{"compound": "bare TiN(100) versus amorphous Si3N4 with 4.3 NH2 and 4.3 NH per nm²", "system": "initial uptake of RuO4 after the inhibitor pivalic acid (100 Pa; a full layer wherever it stays), precursor at 10 Pa", "method": "transition-state theory on r2SCAN+rVV10 (no better than guessing on published processes)", "remark": "this method missed its lab check on sticking probabilities; first steps on ideal surfaces, not a film's selectivity; one patch of a glass that a learned potential made; the limits are for a further step that takes 1 s or no time; the slab has a lower form; this approach missed its lab check on selectivity; uptake on Si3N4 is rough; uptake on TiN(100) is rough", "lower limit of log10 of the uptake rate on TiN(100) over that on Si3N4 (150 °C)": 7.5, "upper limit of log10 of the uptake rate on TiN(100) over that on Si3N4 (150 °C)": 14.2}
{"compound": "rutile SnO2", "space_group": "P42/mnm", "system": "Mg on Sn's site, charge 0, spin 1, about C2v symmetry, nucleus: Mg with 6 O at 2.01 to 2.22 Å, part of the defect, 2.22 Å from the atom with the most spin", "method": "HSE", "remark": "the isotropic part lacks core polarization", "principal ²⁵Mg hyperfine value (smallest in size) [MHz]": 1.30, "principal ²⁵Mg hyperfine value (middle in size) [MHz]": 1.41, "principal ²⁵Mg hyperfine value (largest in size) [MHz]": 1.72}
{"compound": "a shorted capacitor of polar (Pca21) ZrO2 (001) between CoAl(110) electrodes", "system": "8 cation planes thick, CsCl-type CoAl strained to fit the film, abrupt single-domain model, polarization counted from cubic fluorite, planes counted from the interface that the polarization points away from", "method": "r2SCAN+rVV10", "remark": "not checked against measurements; the electrode is strained by up to 6.5%", "mean cation Bader charge in cation plane 1 [e]": 2.54, "mean cation Bader charge in cation plane 2 [e]": 2.67, "mean cation Bader charge in cation plane 3 [e]": 2.68, "mean cation Bader charge in cation plane 4 [e]": 2.68, "mean cation Bader charge in cation plane 5 [e]": 2.68, "mean cation Bader charge in cation plane 6 [e]": 2.68}
{"compound": "hydrogen interstitial in the subsurface region of Al3Ta(110) (Al-terminated)", "system": "energetically most favourable site up to 2.15 Å into the slab, at 1.4 H atoms per square nanometre", "method": "RPBE on rescaled rev-vdW-DF2 geometries", "remark": "the same calculation in rev-vdW-DF2 missed its lab check on pure metals", "absorption energy (H taken from gaseous ½ H2, negative if exothermic) [eV]": 0.61, "energy relative to H on the surface [eV]": 0.46}
{"compound": "dissociation of adsorbed NH2 into adsorbed NH and H on Ru(0001)", "method": "RPBE//rev-vdW-DF2", "remark": "not checked against measurements", "reaction energy (each species adsorbed separately) [eV]": -0.55}
{"compound": "surface step NH3* + Br* → NH2* + HBr* on an Mo(110) slab carrying 3.6 preadsorbed Br atoms per nm²", "system": "1.12 nm² surface supercell", "method": "harmonic transition-state theory on rev-vdW-DF2", "remark": "this method missed its lab check on clean surfaces' barriers", "log10 of the forward rate constant in s⁻¹ (200 °C, per site at unit coverages)": -5.3, "log10 of the forward rate constant in s⁻¹ (300 °C, per site at unit coverages)": -2.2, "log10 of the forward rate constant in s⁻¹ (400 °C, per site at unit coverages)": 0.0, "log10 of the backward rate constant in s⁻¹ (300 °C, per site at unit coverages)": 10.0}
{"compound": "BHOCH(CH2N(CH3)2)(CH3) on Ni(111)", "method": "rev-vdW-DF2", "remark": "this method missed its lab check", "formation energy (against BH3(g), H2O(g), CH4(g), NH3(g) and H2(g)) [eV]": 1.02}
{"compound": "reaction IrO(hfac)* → Ir(hfac)* + O* on Ir(111)", "system": "hfac: hexafluoroacetylacetonate", "method": "harmonic transition-state theory on rev-vdW-DF2", "remark": "this method missed its lab check on barriers", "log10 of the forward rate constant in s⁻¹ (200 °C)": 6.7, "log10 of the forward rate constant in s⁻¹ (300 °C)": 8.1, "log10 of the forward rate constant in s⁻¹ (400 °C)": 9.1, "log10 of the backward rate constant in s⁻¹ (300 °C, per site at unit coverages)": 6.6}